crystal; case; method; remark; result
HI(ad) → H(ad) + I(ad) on IrSi(011) (Si termination, b < a < c); -; harmonic transition-state theory on r2SCAN+rVV10//rev-vdW-DF2; "the same calculation in rev-vdW-DF2 missed its lab check on barriers; the saddle is mainly another motion than the bond's breaking"; "log10(k1/s⁻¹), forward step, T = 200 °C 12.0; log10(k1/s⁻¹), forward step, T = 300 °C 12.1; log10(k1/s⁻¹), forward step, T = 400 °C 12.3; common logarithm of the rate constant of the back reaction in s⁻¹ per site, at 300 °C and unit coverages -1.4; log10 of the reactive sticking probability at 300 °C 0.0"
polar orthorhombic (Pca21) Hf0.5Zr0.5O2 with Zn on 3.12% of the cation sites and compensating vacancies on 1.56% of the O sites; stress-free, one quasi-random Zr16Hf15ZnO63 cell, single domain, axis 1 the long one and 3 along the polarization as counted from fluorite; r2SCAN+rVV10; not checked against measurements; "second-order elastic constant C11 368 GPa; second-order elastic constant C22 385 GPa; second-order elastic constant C33 385 GPa; second-order elastic constant C23 128 GPa; second-order elastic constant C13 112 GPa; second-order elastic constant C12 142 GPa"
cleavage of AlH(CH3)I* into AlHI* and CH3* on γ-TiAl(110) terminated by Al; -; rev-vdW-DF2; this method missed its lab check; "activation energy from the adsorbed reactant 0.39 eV; Ea,app (from the gas-phase reactant) -1.51 eV"
OH-terminated amorphous SiO2 (4.1 OH nm⁻²); "tricarbonyl(trimethylenemethane)ruthenium adsorbed on a full inhibitor layer of pivalic acid (bound by tBuCOOH + OH* → C5H9O2* + H2O; 2.8 per nm²), less one molecule per cell,, 1.45 nm² cell, gas at 10 Pa"; transition-state theory on optB88-vdW//r2SCAN+rVV10; "not checked against measurements; one patch of a glass that a learned potential made; the slab has a lower form; with estimated vibrations"; log10 θ_mol,eq (fractional, non-reactive) at 250 °C -5.2